r²SCAN predicts that BaS3 (space group No. 41) (-1.2% uniaxial strain parallel to [010]) has a lowest optical phonon at the zone centre (negative if imaginary) of 42.73 cm⁻¹, a mean electronic relative permittivity of 4.531 and a long-wavelength refractive index (mean over directions) of 2.128. PET-OMat-S (machine-learned potential) predicts that YCo3B2 (space group No. 191) (under 15 GPa pressure) has a lowest optical phonon at the zone centre (negative if imaginary) of 171.5 cm⁻¹. r2SCAN+D3(BJ) gives CuAgAl2C2O2Cl8 (space group P1) (+1.5% uniaxial strain along [010], other dimensions held) a lowest optical phonon at the zone centre (negative if imaginary) of 28.02 cm⁻¹. BEEF-vdW predicts that B2AsSb (space group R3m) has a lowest optical phonon at the zone centre (negative if imaginary) of 81.34 cm⁻¹. GGA-PBEsol predicts that Sc2CuAl (space group P4/mmm) has a lowest optical phonon at the zone centre (negative if imaginary) of 129.2 cm⁻¹. HSEsol gives V2Al (space group I4/mmm) a lowest optical phonon at the zone centre (negative if imaginary) of 290.8 cm⁻¹. HSE predicts that TaRuCo (space group No. 194) (-3% uniaxial strain parallel to [0001]) has a lowest optical phonon at the zone centre (negative if imaginary) of 90.02 cm⁻¹. PET-MAD-S 1.6 (machine-learned potential) gives ordered Cd0.25Hg0.75Te (space group No. 160) a lowest optical phonon at the zone centre (negative if imaginary) of 10.71 cm⁻¹. GGA-PBEsol gives CoSnCl5F (space group No. 1) (under 1 GPa pressure) a lowest optical phonon at the zone centre (negative if imaginary) of 81.18 cm⁻¹. r²SCAN gives BaPbSnO4 (space group No. 63) a lowest optical phonon at the zone centre (negative if imaginary) of -120.8 cm⁻¹. r²SCAN predicts that BSi2As (space group I-42d) (+0.5% biaxial strain in the (100) plane) has a lowest optical phonon at the zone centre (negative if imaginary) of 158.6 cm⁻¹. HSE predicts that Ag2BC2 (space group I4/mmm) (on the lattice of Mg2BC2) has a lowest optical phonon at the zone centre (negative if imaginary) of -28.87 cm⁻¹. SevenNet-l3i5 (machine-learned potential) gives CdGa2O4 (space group No. 111) a lowest optical phonon at the zone centre (negative if imaginary) of 87.93 cm⁻¹. GGA-PBEsol predicts that Ga7P4As3 (space group R3m) has a lowest optical phonon at the zone centre (negative if imaginary) of 38.75 cm⁻¹. GGA-PBEsol predicts that In2Ga5N7 (space group I-4m2) has a lowest optical phonon at the zone centre (negative if imaginary) of 73.65 cm⁻¹. optPBE-vdW predicts that RbInAsH (space group No. 156) has a lowest optical phonon at the zone centre (negative if imaginary) of 67.06 cm⁻¹.